Crystal; Symmetry; System; Theory; Surface energy [J/m²]
ordered SrHf0.5Ti0.5O3; P21/c, #14; (010) face; r²SCAN; 1.31